DFT results

- CSe2 (space group P63/mmc): TPSS (remark: doubtful: it includes the strain energy of another functional's geometry) energy relative to the Cmce structure 894.3 meV/atom